Calculated properties

When the (100) surface of stishovite (O<sub>2</sub>Si) (8.4 Å film) is calculated with DFT-PBEsol, the valence band maximum below the vacuum level is 8.66 eV. Experimentally, O2Si (amorphous) has an ionisation energy of 9.4 eV.